DFT results

[rev-vdW-DF2] BH3* → BH2* + H* on Ru(10-15) already carrying 11.8 × 10¹⁴ B adatoms/cm², surface cell area 1.35 nm² (remark: this method missed its lab check on clean surfaces' barriers): barrier height from the adsorbed reactant to the transition state = 0.18 eV, activation barrier for the back reaction starting from separately adsorbed products = 0.35 eV, transition-state energy referenced to the vapor-phase reactant = -2.56 eV, transition-state energy relative to that on the clean surface, both referenced to the gas phase = 0.30 eV
[r²SCAN+rVV10//rev-vdW-DF2] reaction Al(iPr-amd)(C2H5)2* → Al(iPr-amd)(C2H5)* + C2H5* on Al/Cu-terminated θ-CuAl2(101), iPr-amd: N,N'-diisopropylacetamidinate (remark: the same calculation in rev-vdW-DF2 missed its lab check): barrier height from the adsorbed reactant to the transition state = 0.19 eV, transition-state energy referenced to the vapor-phase reactant = -0.99 eV
[r²SCAN+rVV10//rev-vdW-DF2] the reaction CH2C* → CHC* + H* on Ir(111) precovered with 3.9 N per nm², 1.03 nm² cell (remark: the same calculation in rev-vdW-DF2 missed its lab check on clean surfaces' barriers): barrier height from the adsorbed reactant to the transition state = 1.74 eV, activation barrier for the back reaction starting from separately adsorbed products = 0.96 eV, transition-state energy relative to that on the clean surface, both referenced to the gas phase = 0.71 eV
[r²SCAN+rVV10//rev-vdW-DF2] reaction Al(dmap)Cl* → AlCl* + dmap* on Al-terminated Ni2Al3(10-11), dmap: 1-dimethylamino-2-propoxide (remark: the same calculation in rev-vdW-DF2 missed its lab check; DFT didn't follow the whole path): barrier height from the adsorbed reactant to the transition state = 1.42 eV
[rev-vdW-DF2] reaction MoH2Cp2* → MoHCp2* + H* on Mo(110) (remark: this method missed its lab check; an adsorbate's ring lies on the surface, and has nearly left its metal; it probably has a faster way to split): barrier height from the adsorbed reactant to the transition state = 0.12 eV
[rev-vdW-DF2] the reaction Co(acac)3* → Co(CH3C(O)CHC(CH2)O)(acac)2* + H* on Si-terminated CoSi2(111) precovered with 6.1 H per nm², 1.49 nm² cell, acac: acetylacetonate (remark: this method missed its lab check on clean surfaces' barriers): barrier height from the adsorbed reactant to the transition state = 0.98 eV
[RPBE//rev-vdW-DF2] CCHCO(ads) → CHC(ads) + CO(ads) on Pt(111): barrier height from the adsorbed reactant to the transition state = 0.89 eV
[r²SCAN+rVV10//rev-vdW-DF2] reaction Rh(hfac)(CO)2* → Rh(CO)2* + hfac* on Rh(111) precovered with 15.9 Zn per nm², 1.57 nm² cell, hfac: hexafluoroacetylacetonate (remark: the same calculation in rev-vdW-DF2 missed its lab check on clean surfaces' barriers; the slab's lower magnetic state isn't used): barrier height from the adsorbed reactant to the transition state = 0.41 eV, transition-state energy referenced to the vapor-phase reactant = -1.16 eV, transition-state energy relative to that on the clean surface, both referenced to the gas phase = 2.21 eV
[r²SCAN+rVV10//rev-vdW-DF2] reaction Ni(iPr-amd)2* → Ni(iPr-amd)* + iPr-amd* on Ni/Si-terminated NiSi(010) (axes b < a < c), iPr-amd: N,N'-diisopropylacetamidinate (remark: the same calculation in rev-vdW-DF2 missed its lab check; the surface itself rearranges): barrier height from the adsorbed reactant to the transition state = 0.32 eV
[RPBE//rev-vdW-DF2] reaction HfHCpCl2* → HfCpCl2* + H* on Hf/N-terminated HfN(100): barrier height from the adsorbed reactant to the transition state = 1.00 eV
[RPBE//rev-vdW-DF2] the reaction CH3I* → CH3* + I* on Si/Ti-terminated C54-TiSi2(131) (axes a < b < c): barrier height from the adsorbed reactant to the transition state = 0.64 eV, transition-state energy referenced to the vapor-phase reactant = 0.18 eV
[optB88-vdW//rev-vdW-DF2] the reaction Co(CH2CHCH2)(CO)3* → Co(CH2CHCH)(CO)3* + H* on Co/Si-terminated CoSi(100) precovered with 2.6 CH2CHCH2 per nm², 1.56 nm² cell (remark: the same calculation in rev-vdW-DF2 missed its lab check on clean surfaces' barriers): barrier height from the adsorbed reactant to the transition state = 0.66 eV, transition-state energy relative to that on the clean surface, both referenced to the gas phase = 0.53 eV
[rev-vdW-DF2] SiI3CH3* → CH3* + SiI3* on Si-terminated Mo5Si3(110) (remark: this method missed its lab check; only an estimate, as no saddle converged): barrier height from the adsorbed reactant to the transition state = 0.44 eV, transition-state energy referenced to the vapor-phase reactant = -0.42 eV
[RPBE//rev-vdW-DF2] the reaction NH2* → NH* + H* on Al/Ru-terminated RuAl(110): barrier height from the adsorbed reactant to the transition state = 0.90 eV
[rev-vdW-DF2] reaction Al(C2H5)(acac)* → Al(C2H5)* + acac* on Al/Cu-terminated η2-CuAl(001) (axes b < c < a), acac: acetylacetonate (remark: this method missed its lab check): barrier height from the adsorbed reactant to the transition state = 1.78 eV
[optB88-vdW//rev-vdW-DF2] the reaction MoI4* → MoI3* + I* on Si-terminated tetragonal MoSi2(112) precovered with 7.3 H per nm², 1.24 nm² cell (remark: the same calculation in rev-vdW-DF2 missed its lab check on clean surfaces' barriers; the surface itself rearranges; the layer rearranges into a higher form than its reference, and a lower one may exist; it may split as it lands): barrier height from the adsorbed reactant to the transition state = 0.08 eV